## CoMnRbAs2 (I-4m2, #119)
r2SCAN results
magnetisation: 0.12 T
spin polarisation at Fermi level: 18 %

## AlNi12V3 (P-6m2, #187)
r2SCAN results
magnetisation: 0.098 T
spin polarisation at Fermi level: 27 %